Simulation summary

[HSE06 at r2SCAN's lattice] Si2N2O (space group Cmc21, orthorhombic), Vac_O–Al_Si center, charge -1, C1 symmetry: mean distance from Al to 3 N neighbours (for the defect's Al) = 1.862 Å